Calculated properties

DD-PBE0 on HSE06 geometries gives a defect pair of a Lu-for-Hf substitution and a Lu-for-Hf substitution (Lu_Hf–Lu_Hf) in monoclinic hafnium oxide (charge -1, spin 1/2, about C1 symmetry, nucleus: Hf with 7 O at 2.05 to 2.21 Å, 2.1 Å from the atom with the most spin) (remark: this charge is never the stable one; the isotropic part lacks core polarization) a ¹⁷⁷Hf isotropic hyperfine parameter a_iso of -20.7 MHz and an axial part (A∥ − A_iso)/2 of the ¹⁷⁷Hf hyperfine tensor of -0.77 MHz.